First-principles data

[MnCl₂(OH)(H₂O)]⁻ in aqueous solution (tetrahedral, sextet) was studied in ωB97M-V/SMD//B3LYP-D4 with no outer waters, where its IAO charge on Mn equals 1.32 e, its average IAO charge per Cl ligand equals -0.80 e, its IAO-derived charge of the aquo ligand equals 0.08 e, its net charge of the coordinated OH group in the intrinsic atomic orbital basis equals -0.80 e, its partial charge on the most positive H atom from intrinsic atomic orbital analysis equals 0.434 e and its net spin population (α − β) on Mn equals 4.75.
[Mn(C₂H₈N₂)(H₂O)₄]²⁺(aq) (octahedral, sextet, ligand bound by 2 amine N; ligand, in any protonation state: ethylenediamine) was studied in ωB97M-V/SMD//B3LYP-D4 with no outer waters, where its IAO charge on Mn equals 1.44 e, its intrinsic atomic orbital charge on the ethylenediamine ligand equals 0.23 e, its average intrinsic atomic orbital (IAO) charge per coordinated water molecule equals 0.08 e, its partial charge on the most positive H atom from intrinsic atomic orbital analysis equals 0.433 e and its net spin population (α − β) on Mn equals 4.81.
Within ωB97M-V/SMD//B3LYP-D4 with no outer waters, [MnF₂(H₂O)₄]+ in water (octahedral, quintet) is found to have an IAO charge on Mn of 1.77 e, an average IAO charge per F ligand of -0.64 e, an average intrinsic atomic orbital (IAO) charge per coordinated water molecule of 0.13 e, a partial charge on the most positive H atom from intrinsic atomic orbital analysis of 0.441 e and a net spin population (α − β) on Mn of 3.79.
[Mn(O₂)(H₂O)₄]+ in water (distorted octahedral, quintet, ligand bound by 2 O; ligand, in any protonation state: peroxide) was studied in ωB97M-V/SMD//B3LYP-D4 with no outer waters (remark: spin-contaminated), where its IAO charge on Mn equals 1.53 e, its IAO fragment charge of the O₂ ligand equals -0.94 e, its average intrinsic atomic orbital (IAO) charge per coordinated water molecule equals 0.10 e, its partial charge on the most positive H atom from intrinsic atomic orbital analysis equals 0.445 e and its net spin population (α − β) on Mn equals 4.26.